Calculated properties

Rb2CuBiCl6 [#164] by PET-OMat-S (machine-learned potential) -> average volume per atom 31 Å³/atom
K2TaNbO6 [P4/mmm] by MACE-MPA-0 (machine-learned potential) -> minimum optical phonon frequency ω_min at the Γ point (imaginary modes negative) -183.9 cm-1
Sn2GeSi [#156] by SevenNet-0 (machine-learned potential) -> shear modulus (VRH average) 15.15 GPa, Young's modulus E in the Hill approximation 41.07 GPa, elastic tensor component C11 64.67 GPa, elastic tensor component C12 34.04 GPa, elastic tensor component C13 37.62 GPa, elastic tensor component C33 81.98 GPa
W7Mo [#115] by r²SCAN -> a 5.065 angstrom, lattice parameter c 5.042 angstrom, D_calc 17.75 g/cm^3, average nearest-neighbor distance 2.601 angstrom
Zr2CSn MAX phase [#194], biaxially strained by -1.5% in the (0001) plane by SevenNet-0 (machine-learned potential) -> average volume per atom 18 Å³/atom
HfSn3Se6S2, sheet by PBEsol -> computed band gap E_g 0.3 eV
niccolite (nickel arsenide), +2% biaxial strain in (10-10), no Poisson relaxation by PBEsol -> minimum optical phonon frequency ω_min at the Γ point (imaginary modes negative) 100.8 cm-1
trigonal selenium, biaxially strained by +2% in the (0001) plane by LDA (remark: doubtful: it relaxed to a cell whose proportions differ from the given one's by over 8%) -> hole effective mass m_h* harmonically averaged over directions 0.201 m_e, energy relative to the unstrained structure 2.252 meV atom⁻¹, average in-plane stress (tensile positive) 0.771 GPa; vs experiment: unstrained Se (trigonal, P3121): hole mass = 1.4 m_e (density-of-states)
Ta6WSi7 [#12] by MACE-MPA-0 (machine-learned potential) -> average volume per atom 16 Å³/atom
Li2TaNbO6 [R-3], +1.6% uniaxial strain along [1-100] by MACE-MPA-0 (machine-learned potential) -> average volume per atom 11 Å³/atom
GeSi7C8 [#156] by PBE -> computed min. direct gap 2.853 eV
NaLiTa2O6 [R3], -2% biaxial strain in the (10-10) plane by PBE -> average volume per atom 11 Å³/atom